According to r2SCAN+U, CoMnB2O5 (space group #2) has an electrons per atom (filled shells, O 2p) of 5.1 and a band centre from the valence band top (filled shells, O 2p) of -4.33 eV.
At the r2SCAN level, Ti3CTe3 (space group #11) shows an electrons per atom (filled shells, Te 5p) of 4.4 and a band centre from the Fermi level (filled shells, Te 5p) of -2.99 eV.
According to r2SCAN, Ni3Pt (space group #12) has an electrons per atom (filled shells, Ni 3d) of 8.8, a band centre from the Fermi level (filled shells, Ni 3d) of -2.19 eV, an electrons per atom (filled shells, Pt 5d) of 9.0 and a band centre from the Fermi level (filled shells, Pt 5d) of -4.03 eV.
According to r2SCAN, Ti4IrGa (space group #12) has an electrons per atom (filled shells, Ga 4p) of 2.7 and a band centre from the Fermi level (filled shells, Ga 4p) of -2.91 eV.